Simulation summary

ZnO, Cu–Li complex (Cu<sub>Zn</sub>–Li<sub>Zn</sub>), charge -1, spin 1/2, about Cs symmetry, nucleus: Zn with 4 O at 1.94 to 1.99 Å, 3.13 Å from the atom with the most spin, mean of 2 alike by DD-PBE0 on HSE06 geometries → C<sub>Q</sub>(⁶⁷Zn) -7.76 MHz, Voronoi spin population of the atom 0.001 electrons